non-polar orthorhombic HfO2 (space group Pbcn) co-doped with 6.25 cat.% Y and 6.25 cat.% Nb, on a (001) polar-phase template at -2% epitaxial strain, in its own energetically favored orientation, one Hf28Y2Nb2O64 quasirandom configuration by HSE06 on r2SCAN+rVV10 geometries (remark: not checked against measurements) → highest filled level relative to the polar Pca21 film's (aligned at the anions) -0.40 eV, lowest empty level relative to the polar Pca21 film's (aligned at the anions) 0.11 eV